Computed values

Formula	Symmetry	System	Functional	Remark	Result
elemental iron	-	film, in (0001) orientation,, thickness ~8 Å, In replacing the outermost Fe atoms	MS0	-	density of electronic states g(E) within roughly 0.2 eV on either side of the Fermi level 0.560 states/eV per atom; spin polarization near the Fermi level 10.31 %; max. atomic spin moment m$_s$ 2.111 μ_B
RhPt4Al5	P4/m	(110) surface, 19.1 Å film	r²SCAN+SOC	-	density of electronic states g(E) within roughly 0.2 eV on either side of the Fermi level 0.356 states/eV per atom
Pt$_3$Ni (110) surface	Pmmm, No. 47	4.4 Å thick	r²SCAN+rVV10	-	density of electronic states g(E) within roughly 0.2 eV on either side of the Fermi level 1.128 states/eV per atom; max. atomic spin moment m$_s$ 1.182 μ_B
RhGe	Pnma	(001) surface, 12.9 Å film	DFT (PBEsol)	-	density of electronic states g(E) within roughly 0.2 eV on either side of the Fermi level 0.459 states/eV per atom
ScRu$_2$Ga$_2$ (100) surface	P4/mbm, No. 127	10.6 Å thick	hybrid DFT (HSE06)	-	density of electronic states g(E) within roughly 0.2 eV on either side of the Fermi level 0.284 states/eV per atom
PbMn$_2$O$_6$ (11$\bar{2}$0) surface	P$\bar{3}$1m, No. 162	4.9 Å thick	DFT (LDA)	not the ground state	density of electronic states g(E) within roughly 0.2 eV on either side of the Fermi level 0.487 states/eV per atom; spin polarization near the Fermi level 14.64 %; max. atomic spin moment m$_s$ 1.414 μ_B
Rh$_4$Pd	Immm, No. 71	-	vdW-DF3-opt1	-	density of electronic states g(E) within roughly 0.2 eV on either side of the Fermi level 1.484 states/eV per atom
Ti$_3$MoCo$_2$ (101) surface	P4/mmm, No. 123	11.4 Å thick	DFT (PBEsol)	-	density of electronic states g(E) within roughly 0.2 eV on either side of the Fermi level 1.068 states/eV per atom